{"formula": "V_O near the a-Al2O3/1L-WSe2 interface", "case": "5.8 Å into the amorphous Al2O3 from interface 1, at a site bonded to 4 Al", "xc": "HSE06+D3(BJ)", "remark": "one site in one model", "net spin moment (charge state +2) [μB]": 0.00, "shortest distance across the vacancy, Al-Al (charge state +2) [Å]": 3.28}
{"formula": "gas-phase formation of WH2(CH3)4 and SiH3CH3 from WH(CH3)5 and SiH4 via ligand exchange", "xc": "PW6B95-D3(BJ)//ωB97X-D3(BJ)", "remark": "not checked against measurements", "reaction enthalpy at 298 K [kJ/mol]": -47.4}
{"formula": "PH3(ads) on bare monoclinic-phase ZrO2(001)", "case": "coverage 0.93 per nm², intact", "xc": "ωB97M-V//r²SCAN+rVV10", "remark": "not checked against measurements; the surface is metastable, as it has a lower form", "adsorption energy (negative if bound) [eV]": -0.86}
{"formula": "zinc-blende GaAs", "case": "substitutional Au on the Ga site (AuGa), net spin 2 μB at charge 0 and 1 μB at charge -1", "xc": "r2SCAN meta-GGA", "remark": "the spin is unsure; such energies were too low in their lab check", "vertical emission energy if radiative (electron capture at charge 0) [eV]": 0.55, "vertical photoionization energy (electron release from charge -1) [eV]": 0.72, "vertical emission energy if radiative (hole capture at charge -1) [eV]": 0.23, "vertical photoionization energy (hole release from charge 0) [eV]": 0.41}
{"formula": "ZnTe", "sg": "F-43m", "case": "substitutional C on the Zn site (CZn), neutral, 1e20 defects/cm³, 300 K, relaxation-time approximation", "xc": "r²SCAN + T-matrix and Boltzmann transport", "remark": "this method missed its lab check", "phonon frequency (below which 50% of the heat is carried) [THz]": 0.93, "phonon mean free path (below which 50% of the heat is carried) [nm]": 210}
{"formula": "rock salt Al0.75Sc0.25N with P on 4.17% of the anion sites", "case": "stress-free, one quasi-random Al36Sc12P2N46 cell", "xc": "HSE06 on r²SCAN+rVV10 geometries", "remark": "not checked against measurements", "highest filled level relative to the wurtzite phase's (aligned at the anions) [eV]": 1.51, "lowest empty level relative to the wurtzite phase's (aligned at the anions) [eV]": -0.28}
{"formula": "Si(111), with one OH on each top Si atom", "case": "etch step (*Si)3Si(OH) + HF(g) + H2O(g) → (*Si)2SiF(OH) + *SiH + H2O(g) (HF breaking the Si-Si back bond, with H2O as the proton's relay), 1.15 nm² cell", "xc": "RPBE//r²SCAN+rVV10", "remark": "not checked against measurements", "co-adsorption energy of both molecules before reaction (negative if bound) [eV]": -0.82, "reaction energy (from the separated reactants to the separated products) [eV]": -0.11, "reaction energy (from the separated reactants to the adsorbed products, before desorption) [eV]": -0.30, "desorption energy of the gaseous product [eV]": 0.19}
{"formula": "w-AlN", "case": "substitutional Zn on the Al site neighboring substitutional Zr on the Al site (ZnAl–ZrAl), charge -1, spin 1/2, about Cs symmetry, nucleus: Al with 4 N at 1.82 to 1.90 Å, 3.14 Å from the atom with the most spin, mean of 2 alike", "xc": "r²SCAN on HSE06 geometries", "quadrupole coupling eQVzz/h of ²⁷Al [MHz]": 3.61, "net spin on the atom (in its Voronoi cell) [electrons]": 0.006}
{"formula": "C", "sg": "Fd-3m", "case": "substitutional Mg (MgC), net spin 2 μB at charge 0 and 1 μB at charge -1", "xc": "HSE06 hybrid DFT", "transition level above valence band (0/-1) [eV]": 2.10, "transition level below conduction band (0/-1) [eV]": 3.19}
{"formula": "reaction cyclo[CH2CH2CH2CH2CH2]* → cyclo[CH2CH2CH2CH2CH]* + H* on Al-terminated Ni2Al3(10-11)", "xc": "rev-vdW-DF2", "remark": "this method missed its lab check", "activation barrier from the adsorbed reactant [eV]": 0.96, "energy of the transition state relative to the gas-phase reactant [eV]": 0.54}
{"formula": "reaction Rh(cod)(Cp)* → Rh(Cp)* + cod* on Rh(111) precovered with 5.1 H per nm²", "case": "1.57 nm² cell, cod: 1,5-cyclooctadiene", "xc": "rev-vdW-DF2", "remark": "this method missed its lab check on clean surfaces' barriers; any barrier to entering the layer is left out; DFT didn't follow the whole path", "energy of the transition state relative to the gas-phase reactant [eV]": 0.15}
{"formula": "amorphous ternary oxide containing indium and gallium in a mole ratio of 1 to 5", "case": "Ga atom (with a share of the trapped electrons; neighbours O at 1.90, 1.96 and 1.96 Å; nearest metal Ga at 2.48 Å; 2.41 Å from the defect) at interstitial H (charge -1; as a hydroxyl; nearest metals Ga at 2.4 Å, Ga at 2.5 Å, In at 2.6 Å, Ga at 3.0 Å and Ga at 3.1 Å)", "xc": "r2SCAN meta-GGA", "remark": "not checked against measurements; a learned potential made the glass; metals trap two of the electrons, and in HSE06 such forms are almost never as stable as charge +1; without the cell's charged background, about 0.2 eV higher per unit of positive charge; with the core hole its sign may differ", "initial-state Ga 1s binding-energy shift (relative to its element's mean in the defect-free film) [eV]": 0.05, "initial-state Ga 1s binding-energy shift (relative to the same atom without the defect) [eV]": -0.10}
{"formula": "transition state in the aqueous cleavage of the In-O bond of In(OH)2(H2O)-OZn(OH)(H2O)2 (a cluster model of an oxide of In, Ga, Zn or Sn, such as IGZO or ITO) by acid hydrolysis with H3O⁺", "case": "3 further explicit waters, etchant at 1 mol/L, hydrolysis; at this point: In-O breaks and H transfer", "xc": "B3LYP-D4/C-PCM", "In-O distance (bond to the leaving group) [Å]": 2.959, "magnitude of the imaginary frequency [cm-1]": 112}
{"formula": "amorphous ternary oxide containing gallium and zinc in a mole ratio of 5 to 1", "case": "O atom (bonded to 3 Ga; 2.70 Å from the defect) at interstitial H (charge -1; as H on metal; nearest metals Zn at 1.7 Å, Ga at 1.7 Å, Zn at 2.5 Å, Ga at 2.9 Å and Ga at 3.1 Å)", "xc": "HSE06 on r²SCAN geometries", "remark": "such values missed their lab check; a learned potential made the glass; usually not the lowest form at this charge", "quadrupole coupling C_Q of ¹⁷O [MHz]": 4.14}
{"formula": "wurtzite GaN alloyed with Ca and Sn at 12.5% and 12.5% of the cation sites, respectively", "case": "stress-free, one quasi-random Ga36Ca6Sn6N48 cell, uniform polarization reversal through the layered hexagonal structure", "xc": "r²SCAN+rVV10", "volume per cation site (at the transition state) [Å³]": 24.10, "c/a ratio (at the transition state)": 1.367, "calculated band gap (at the transition state) [eV]": 0.94}
{"formula": "beta-Ga2O3", "sg": "C2/m", "case": "Se on O's site, charge +1, spin 1/2, on the O site with 3 Ga at a mean 1.91 Å, about C1 symmetry, nucleus: O with 4 Ga at 1.88 to 2.14 Å, 2.98 Å from the atom with the most spin", "xc": "r²SCAN on HSE06 geometries", "remark": "this charge is never the stable one", "quadrupole coupling eQVzz/h of ¹⁷O [MHz]": -1.92, "net spin on the atom (in its Voronoi cell) [electrons]": 0.032}